We ran r2SCAN+rVV10 on SnZnAg2Te4 (I-4) and found that its lattice thermal conductivity along the most conductive direction at 300 K (BTE, r2SCAN) is 1.48 W m⁻¹ K⁻¹.

We ran Boltzmann equation in r2SCAN on Ag2InGaSe4 (I-42m) and found that its wave-like tunneling fraction of the lattice thermal conductivity at 300 K calculated with r2SCAN is 13.75 %, its r2SCAN Boltzmann-transport lattice thermal conductivity anisotropy (highest/lowest direction) at 300 K is 1.39, its minimum over directions of the lattice thermal conductivity κ_l at 300 K from r2SCAN Boltzmann transport is 0.79 W m⁻¹ K⁻¹, its average frequency-normalised phonon broadening at 300 K at the r2SCAN level is 6.8 % and its direction-averaged lattice contribution to the thermal conductivity at 300 K from Boltzmann transport theory at the r2SCAN level is 0.99 W m⁻¹ K⁻¹.